[r2SCAN on HSE06 geometries] monoclinic ZrO2 [P21/c], interstitial F next to interstitial H, charge +1, spin 1/2, about C1 symmetry, nucleus: Zr with 7 O at 2.06 to 2.27 Å, 3.06 Å from the atom with the most spin (remark: the isotropic part is numerically unsure by about 3 MHz; the isotropic part lacks core polarization; in a test radical the isotropic part was over 25% off the all-electron value): ⁹¹Zr Fermi contact term A_iso = 3.41 MHz